Formula; Space group; Method; Lattice parameter along the a axis [Å]; D_calc [g cm⁻³]; Nearest-neighbor distance averaged over all atoms [Å]; Minimum distance from Mg to its nearest neighbors [Å]; Maximum first-shell bond length around magnesium [Å]
cubic CuMgTiZn; F-43m, no. 216; r²SCAN; 6.222; 5.545; 2.694; 2.694; 2.694